Calculated properties

anatase titania in I41/amd, copper on the titanium site (Cu(Ti)), total magnetization (μB): 3 for q = 0, 2 for q = -1 / HISS (remark: the same atoms are lower as another defect; a real capture probably passes through an excited state; the host also self-traps holes; such barriers missed their lab check, and real ones can be far lower) / classical hole-capture energy barrier from the crossing of the configuration-coordinate curves, initial charge -1 0.00 eV / Marcus barrier for hole capture in charge state -1 0.00 eV
vapor-phase ligand metathesis of Ti(CH3)Cl3 with BCl3 giving TiCl4 and BCl2CH3 / r2SCAN-D4//ωB97X-D3(BJ) (remark: not checked against measurements) / enthalpy change of the reaction at 298 K -103.1 kJ/mol
O vacancy with 2 added H atoms near the amorphous ZrO2/amorphous SiO2 interface, 1.2 Å into the a-ZrO2 from interface 1 / DFT-r2SCAN (remark: one site in one model; a metastable level in HSE06; the passivant doesn't stay bonded at the defect; the same calculation in HSE06 missed its lab check) / Et − Ev (+3/+2), a-ZrO2 1.17 eV
HF attack on a Ge(OH)3-OGe(OH)3 cluster representing GeO2 with Ge–O bond rupture in aqueous medium, no added explicit water, 1 mol L⁻¹ etchant, associative reaction path / LC-ωPBE-D3(BJ)/SMD//B3LYP-D4 (remark: this method missed its lab check) / activation free energy at 25 °C (largest rise from the reactants or any earlier minimum) 70.7 kJ/mol / log10 of the Eyring rate constant per bond (s⁻¹) at 25 °C and 1 M etchant 0.4
atomic S on the Mo/Si-terminated tetragonal MoSi2(110) surface, S areal density 1.9 nm⁻², minimum-energy site / RPBE on rescaled rev-vdW-DF2 geometries (remark: the same calculation in rev-vdW-DF2 missed its lab check on pure metals) / reaction energy for H2S(g) → S(ads) + H2(g) (negative if exothermic) -1.62 eV
In-Ga-O in the amorphous phase (In:Ga at. ratio 1:5), O atom (bonded to 1 In and 2 Ga; 3.87 Å from the defect) at an O vacancy holding one H (charge -1; as H on metal; the missing O was bonded to 1 In and 2 Ga; nearest metals Ga at 1.7 Å, In at 1.8 Å, Ga at 2.2 Å, Ga at 3.2 Å and Ga at 3.3 Å) / DFT-r2SCAN (remark: such values missed their lab check; a learned potential made the glass; metals trap two of the electrons, and in HSE06 such forms are almost never as stable as charge +1; the sign means little, as η is near 1) / ¹⁷O quadrupolar coupling constant C_Q -5.07 MHz / ηQ 0.93
[Hf(C6H10NO4)(OH)(H2O)2] dissolved in water, distorted capped trigonal prismatic, singlet, ligand bound by 2 alcohol O, 1 amine N and 1 carboxyl O; ligand, in any protonation state: bicinate / B3LYP-D4/C-PCM with no outer waters / longest Hf–OH2 bond length 2.352 Å
substitutional Ta at the Al site 4.2 Å below the Al/Ru-terminated RuAl(110) surface / rev-vdW-DF2 / vertical offset of Ta above the highest atoms of the clean substrate -4.20 Å / Δr(Ta) relative to the lattice site 0.01 Å / minimum Ta–Ru interatomic distance 2.62 Å / minimum Ta–Al interatomic distance 3.00 Å / Bader charge of the tantalum atom 1.24 e / maximum relaxation distance of any host atom 0.08 Å
amorphous InGaZnO4, In atom (neighbours O at 2.07, 2.12, 2.12 and 2.27 Å; H at 1.80 Å; nearest metal Zn at 2.99 Å; 1.8 Å from the defect) at an O vacancy holding one H (charge 0; as H on metal; the missing O was bonded to 3 In; nearest metals In at 2.0 Å, In at 2.2 Å, In at 2.3 Å, Zn at 3.1 Å and In at 3.1 Å) / HSE06 on r2SCAN geometries (remark: not checked against measurements; a learned potential made the glass; the structure isn't a minimum in HSE06; it may ionize in a larger cell; this method's Ga and In couplings were 30 to 70% too small in two measured radicals; the isotropic part lacks core polarization; this form is never the stable one in HSE06) / Fermi contact term for ¹¹⁵In -106 MHz / smallest-magnitude eigenvalue of the In-115 hyperfine matrix -95.0 MHz / A_mid(¹¹⁵In) (hyperfine principal value of intermediate magnitude) -109 MHz / principal ¹¹⁵In hyperfine coupling constant of greatest magnitude -112 MHz
24-formula-unit anatase TiO2 cell containing 2 Sc_Ti and 1 oxygen vacancy (V_O), most favorable arrangement found, no external stress / r2SCAN+rVV10 (remark: this method missed its lab check; these methods wrongly put other TiO2 phases below rutile) / E_rel (rutile reference) -11.5 meV per formula unit
MgF2(110) surface, reaction Mg(CF3COO)* + F* + CF3COOH(g) → Mg(CF3COO)2* + HF(g) at a top Mg atom (originally bonded to 5 F), in-plane supercell area: 1.58 nm2 / ωB97M-V//r2SCAN+rVV10 (remark: not checked against measurements; a state may be metastable) / reaction energy of the ligand uptake step 0.15 eV
In-Zn-O in the amorphous phase (In:Zn at. ratio 2:1), In atom (bonded to 5 O; 2.96 Å from the defect) at an O vacancy (charge 0; the missing O was bonded to 3 In and 1 Zn; nearest metals In at 2.0 Å, In at 2.1 Å, In at 2.5 Å, Zn at 2.8 Å and In at 3.0 Å) / DFT-r2SCAN (remark: such values missed their lab check, which had only other elements; a learned potential made the glass; it may ionize in a larger cell) / ¹¹⁵In quadrupole coupling C_Q (eQV_zz/h) -212 MHz / ηQ 0.34